Computed values

the reaction CCCHC(CF)O* → CCCHC(C)O* + F* on Al/Cu-terminated θ-CuAl2(101) / optB88-vdW//rev-vdW-DF2 (remark: the same calculation in rev-vdW-DF2 missed its lab check; the surface itself rearranges) / activation energy from the adsorbed reactant: 0.63 eV
reaction Rh(C2H4)2(acac)* → Rh(CH3C(O)CHC(CH2)O)(C2H4)2* + H* on Rh(211) precovered with 5.6 Al per nm², 1.78 nm² cell, acac: acetylacetonate / optB88-vdW//rev-vdW-DF2 (remark: the same calculation in rev-vdW-DF2 missed its lab check on clean surfaces' barriers; it may split as it lands) / activation energy from the adsorbed reactant: 0.65 eV